DFT results

H-transfer step from adsorbed CH3CH2CH2CH2 to the Mo(110) surface, CH3CH2CH2CH2* → CH3CH2CHCH2* + H*; rev-vdW-DF2 (remark: not checked against measurements); reaction energy (each species adsorbed separately): -0.54 eV
bare Ru(0001), reaction Hf(NO3)4 → Hf(NO3)4* (between the inhibitors) at a full inhibitor layer of (dimethylamino)trimethylsilane (bound by SiMe3(NMe2) → SiC5H14N* + ½ H2; 1.9 per nm²), 1.57 nm² cell; rev-vdW-DF2//r²SCAN+rVV10 (remark: not checked against measurements; other bonds change too; the inhibitors move aside, over an unknown barrier); reaction energy (from the separated reactants to the adsorbed products): -4.56 eV